{"formula": "low-density a-InGaZnO₄ (ρ = 5.53 g/cm³)", "case": "O atom (neighbours In at 2.12 Å (which has 4 O), In at 2.13 Å (5 O), In at 2.16 Å (5 O), Zn at 2.29 Å (4 O); 2.56 Å from the defect) at interstitial H (charge -1; as H on metal; nearest metals Zn at 1.6 Å, In at 2.0 Å, Zn at 3.2 Å, Zn at 3.3 Å and In at 3.7 Å)", "xc": "r2SCAN ΔSCF", "remark": "not checked against measurements; a learned potential made the glass; usually not the lowest form at this charge; without the cell's charged background, about 0.2 eV higher per unit of positive charge", "O 1s chemical shift in binding energy, referenced to the average of all O sites in the defect-free film [eV]": -0.83}